Calculated properties

- Mn3Ir2Se8 (No. 12): HISS (remark: not the ground state) average DOS within approximately ±0.4 eV of the Fermi level 0.149 states/eV per atom, spin polarization near E_F 97.79 %, max. atomic spin moment m_s 4.689 μB
- HfTaSe2Te2 (P2/m), sheet, 3 layers: r2SCAN+rVV10+SOC average DOS within approximately ±0.2 eV of the Fermi level 0.446 states/eV per atom
- TaTiRu6 (No. 25): SevenNet-0 (machine-learned potential) B_0 250 GPa
- Ta2NbRu2Cu (110) (No. 99), 4.3 Å thick: LDA work function Φ 4.3 eV